Calculated properties

LAK on r2SCAN geometries run on amorphous InGaZnO4, O atom (bonded to 2 Ga and 1 Zn; 3.77 Å from the defect) at interstitial H (charge +1; as a hydroxyl; nearest metals In at 2.6 Å, In at 2.7 Å, Ga at 3.0 Å, Ga at 3.0 Å and Zn at 3.4 Å) (remark: such values missed their lab check; a learned potential made the glass) finished: ¹⁷O quadrupole coupling C_Q (eQV_zz/h) = 4.19 MHz